BEEF-vdW predicts that NaYbS2 in R-3m has an Yb spin magnetic moment ms of 0.48 μB.